{"formula": "cubic Li-Ni-Al compound LiNiAl2", "sg": "No. 225", "case": "at 2 GPa", "xc": "LDA", "volume per atom [Å^3/atom]": 11.8}
{"formula": "trigonal AlGaN2 (aluminum gallium nitride)", "sg": "No. 156", "xc": "SevenNet-0 (machine-learned potential)", "ΔE_f [eV/atom]": -0.99}
{"formula": "tetragonal Al4PAs3", "sg": "No. 115", "xc": "PET-MAD-S 1.6 (machine-learned potential)", "ΔE_f [eV/atom]": -0.64}
{"formula": "In3AlP2N2", "sg": "Cm", "xc": "PBE", "volume per atom [Å^3/atom]": 19.5}
{"formula": "tetragonal NaMn2InS4 (sodium manganese indium sulfide)", "sg": "No. 121", "xc": "SevenNet-l3i5 (machine-learned potential)", "lowest optical phonon frequency at Γ (imaginary shown as negative) [1/cm]": 78.72}
{"formula": "orthorhombic HfNbO4 (hafnium niobium oxide)", "sg": "No. 18", "xc": "r2SCAN", "calculated bandgap energy [eV]": 0.00}
{"formula": "fluorite-type PtSn2", "case": "-0.8% biaxial strain in the (001) plane", "xc": "PET-OMat-S (machine-learned potential)", "remark": "without LO-TO splitting", "highest Γ-point phonon frequency [1/cm]": 134}
{"formula": "orthorhombic HfZr3O8 (hafnium zirconium oxide)", "sg": "No. 21", "case": "+0.75% biaxial strain in the (001) plane", "xc": "HSE06", "calculated minimum vertical band gap [eV]": 5.673}
{"formula": "trigonal WTiS2Se2", "sg": "No. 156", "xc": "LDA", "N(E) within ~0.2 eV of E_F [states/eV per atom]": 0.330}
{"formula": "orthorhombic BaPbHf2O6 (barium lead hafnium oxide)", "sg": "No. 25", "xc": "PBEsol", "m_e* [m_e]": 0.92}
{"formula": "monoclinic In4Te2SeS", "sg": "No. 8", "xc": "LDA", "remark": "doubtful: it includes the strain energy of another functional's geometry", "ΔE_f [eV/atom]": -0.39}
{"formula": "trigonal Ga3SbPAs", "sg": "No. 156", "xc": "PBE", "remark": "doubtful", "Voigt–Reuss–Hill shear modulus [GPa]": 34.82, "aggregate Young's modulus Y (VRH) [GPa]": 86.82, "elastic stiffness coefficient c11 [GPa]": 105.0, "elastic stiffness coefficient c12 [GPa]": 36.75, "elastic stiffness coefficient c13 [GPa]": 26.76, "elastic stiffness coefficient c33 [GPa]": 123.6}